Computed values

rev-vdW-DF2 run on monoclinic InGaTeS (Cm, no. 8), Cm ordered phase, 50% dissimilar pairs finished: energy relative to the Pm order with 100% unlike pairs = 27.42 meV/atom
DFT-r2SCAN run on trigonal Ni2Ag2In5Bi (P3m1, no. 156), (0001)-plane biaxial strain: +3% finished: lattice constant a = 4.672 Å, lattice constant c = 11.43 Å, density = 8.579 g/cm³, mean distance to the nearest neighbour = 2.740 Å, shortest distance from In to its first shell of neighbours = 2.650 Å, longest distance from In to its first shell of neighbours = 3.523 Å
DFT-PBEsol run on tetragonal Ag2Li2TiS4 (I-42m, no. 121), [001] axis strained uniaxially by +2% finished: volume = 20.3 Å³ per atom
r²SCAN+D3(BJ) run on trigonal ReTi2S2Se4 (P3m1, no. 156) finished: theoretical band gap = 0.00 eV
EAM (force field) run on Ta5Pd2 (I4/mmm) finished: elastic constant C44 = 82.21 GPa, Poisson's ratio (Hill average) = 0.357
DFT-HSE06 run on CaLa2O4 (Cmcm) finished: theoretical smallest direct gap = 4.189 eV
PET-OMat-S (machine-learned potential) run on cubic CoPd7 (Fm-3m, no. 225) finished: longitudinal speed of sound in a polycrystal = 4.492 km/s, transverse speed of sound in a polycrystal = 2.157 km/s, elastic Debye temperature = 293.6 K
DFT-r2SCAN run on orthorhombic YZn2AlGa (P222_1, no. 17) finished: volume = 18.0 Å³ per atom
DFT-PBEsol run on tetragonal Al4MnCu (P4/mmm, no. 123) finished: volume = 13.5 Å³ per atom
DFT-r2SCAN run on MgZnHg2Te4 (I-42m) finished: volume = 33.2 Å³ per atom
MS-PBEl run on hexagonal PuFe3B2 (P6/mmm, no. 191) (remark: doubtful) finished: theoretical band gap = 0.00 eV
PET-MAD-S 1.6 (machine-learned potential) run on NbW3SSe7 (Cm) (remark: doubtful: it includes the strain energy of another functional's geometry) finished: formation energy = -0.74 eV per atom
OFR2 run on hexagonal MoC (P6_3/mmc, no. 194) finished: volume = 11.9 Å³ per atom
DFT-PBEsol run on monoclinic Rb3Nb2S11 (C2/c, no. 15) finished: mean distance from the Rb site to its first shell of neighbours = 3.569 Å
MS-B86bl run on Cs4Mg2Cd2Sb3As (Fmm2), at 0.5 GPa finished: mean electron effective mass = 0.19 electron masses
DFT-PBEsol run on Mo6MnFeAl4C4 (Cm), +1.6% uniaxial strain along [010] finished: volume = 12.5 Å³ per atom